Q: What does DFT (r2SCAN) give for Ag2Au6Zn [P4_2/mnm, No. 136]?
A: The mean Bader basin volume (Ag) is 15.3 Å³, the mean Bader basin volume (Au) is 18.5 Å³ and the mean Bader basin volume (Zn) is 11.8 Å³.